Computed values

Sc on Al's site next to interstitial N in wurtzite AlN [P63mc] (charge +1, Cs symmetry) was studied in HSE06 at r²SCAN's lattice, where its N–N bond length at the defect equals 1.248 Å.